DFT results

DFT-r2SCAN run on copper in Fm3̄m, #225, one chlorine atom captured by a single vacancy, Cl at a site neighboring 12 Cu finished: shortest Cl-Cu distance = 2.62 Å, distance of Cl from the nearest ideal Cu site (a vacated one) = 0.00 Å